Simulation summary

Compound & Case & Method & Mean length of its Al-Al bonds to the surface before the kick [Å] & Mean Al–Cl anchoring bond length, pre-kick [Å] & Bader partial charge on the recoil aluminum atom before it is kicked [e] & Mean partial charge from Bader analysis on the aluminum attached to it before momentum transfer [e] & Mean partial charge from Bader analysis on the chlorine attached to it before momentum transfer [e] \\
\hline
initially adsorbate-free Al(110) slab with Cl added at an areal density of 4.4 nm⁻² & recoil ejection of Al from the surface, outward normal recoil of Al (7 Al-Al, 2 Al-Cl surface bonds, depth 2.12 Å below the top atom), cell area 0.90 nm², 0 K & r2SCAN & 2.85 & 2.48 & 0.66 & 0.16 & -0.86 \\